Formula & Space group & Case & Theory & Remark & Result \\
\hline
baddeleyite-type hafnia & - & substitutional arsenic impurity at the oxygen site, O site with Hf coordination number 3 and average bond distance 2.08 Å, supercell moment 0 μB for charge +3, 1 μB for charge +2, metastable atomic arrangement for charge +3 & DFT-r2SCAN & it has rearranged away from the named sites; one charge is never the lowest (negative U); the host also self-traps holes; such energies were too low in their lab check & E$_{em}$ for hole capture at q = +2 (vertical, if radiative) 0.51 eV; Franck-Condon photoionization energy for hole release from charge +3 3.52 eV \\
diamond cubic Si & Fd-3m & interstitial Os, net spin 1 μB at charge +1 and 2 μB at charge 0 & DFT-r2SCAN & such energies were too low in their lab check & vertical emission energy for radiative electron capture at charge state +1 0.62 eV; vertical optical transition energy for electron ionization at q = 0 0.66 eV; E$_{em}$ for hole capture at q = 0 (vertical, if radiative) 0.11 eV; Franck-Condon photoionization energy for hole release from charge +1 0.15 eV \\